First-principles data

r²SCAN+rVV10 predicts that Ru<sub>2</sub>Se<sub>3</sub>S (space group R-3, #148) has an E<sub>f</sub> of -0.56 eV/atom.

HSE06 gives Y3Cu8MgO16 (space group P1) an E<sub>f</sub> of -1.54 eV/atom.